DFT results

crystal & symmetry & system & theory & remark & result \\
\hline
lithium niobite (LiNbO$_2$) & - & (11$\bar{2}$0) in-plane biaxial strain of +1%, no out-of-plane cell relaxation & GW (G0W0@PBE) & - & theoretical band gap 2.4 eV \\
tetragonal BaLaGaO$_4$ & I4mm & ε = +3% along [001], all other strain components zero & PBE & - & lowest optical phonon at the zone centre (negative if imaginary) 71.99 cm⁻¹; mean electronic relative permittivity 4.747; long-wavelength refractive index (mean over directions) 2.179; birefringence (extraordinary less ordinary index) 0.089 \\
monoclinic Pd$_2$Pt$_2$GeSi$_3$ & Pm & - & PET-OMat-S (machine-learned potential) & - & lowest optical phonon at the zone centre (negative if imaginary) 47.07 cm⁻¹ \\
GeSe & P63/mmc & - & LDA & doubtful: it includes the strain energy of another functional's geometry & energy relative to the rocksalt structure 81.29 meV/atom \\
Ca2ZrTiO6 & P4/mmm & on the lattice of Pb2ZrTiO6 & LDA (VWN) & - & theoretical smallest direct gap 2.361 eV \\
tetragonal lithium indium oxide & P4/mmm & - & PBEsol & without LO-TO splitting & highest zone-center phonon 659 cm⁻¹ \\
rhombohedral ScIn$_2$GaO$_6$ & R3 & under biaxial strain of +1.2% in the (0001) plane & PBE & - & volume 12 Å³ per atom \\
rhombohedral Ga$_2$Se$_2$Te & R3m & - & vdW-DF-cx & - & density of states within about 0.2 eV of the Fermi level 0.280 states/eV per atom \\
orthorhombic boron nitride & Fmm2 & uniaxially strained by -1.2% along [100] & rev-vdW-DF2 & - & lowest optical phonon at the zone centre (negative if imaginary) 742.6 cm⁻¹ \\
GeSb$_2$S$_4$ & - & ultrathin sheet & optB88-vdW & doubtful & electron affinity 5.0 eV \\
cubic Mn$_3$RhN & Pm$\bar{3}$m & pressurized to 6 GPa & r2SCAN & - & density of states within about 0.2 eV of the Fermi level 1.245 states/eV per atom \\
rhombohedral BiSbSeTe$_2$ & R3m & uniaxially strained by -1.2% along [0001] & PBE+D3(BJ) & - & energy relative to the unstrained cell 0.593 meV/atom; uniaxial stress, positive in tension -0.450 GPa \\